Simulation summary

NiO₆SSr in #149 by GGA-PBEsol -> harmonic mean of the directional hole effective masses 2.504 m₀, shear modulus (VRH average) 62.96 GPa, aggregate Young's modulus Y (VRH) 162.2 GPa, c11 268.9 GPa, c12 103.1 GPa
MgO₈Te₂Zn in #3 by GGA-PBEsol -> average distance from the Te site to its 6 nearest neighbors 1.961 Å
barium silver copper antimonide Ba₂AgCu₄Sb₃ in #115 by r²SCAN (remark: doubtful) -> N(E) within ~0.2 eV of E_F 0.272 states/eV per atom
C₄Hf₅O in #71 by r²SCAN -> ΔE_f -1.51 eV/atom
hafnium aluminum nitride Hf₅Al₂N₃ in #166 by GGA-PBEsol -> N(E) within ~0.2 eV of E_F 0.341 states/eV per atom
tungsten niobium carbide W₂Nb₂C₃ in #12 by GAM -> calculated E_g 0.00 eV
Sr3Mg4Y in P4/mmm by GGA-PBEsol (remark: without LO-TO splitting) -> maximum zone-center phonon frequency (no LO-TO splitting) 197 cm⁻¹
lanthanum copper silver silicide LaCuAg₃Si₂ in #38, +3% (001) biaxial strain, out-of-plane dimension fixed by vdW-DF2 -> calculated E_g 0.00 eV
yttrium monocarbide in #63 by optB88-vdW -> ΔE_f -0.09 eV/atom
Ca4BiTe2Br in I4/mmm by MS2 -> calculated E_g 1.34 eV
GaBN2 in P3m1, -1% biaxial strain in the (0001) plane by GGA-PBEsol (remark: without LO-TO splitting) -> maximum zone-center phonon frequency (no LO-TO splitting) 1055 cm⁻¹
sodium lithium gold fluoride NaLiAuF₆ in #163 by SevenNet-l3i5 (machine-learned potential) -> ΔE_f -1.93 eV/atom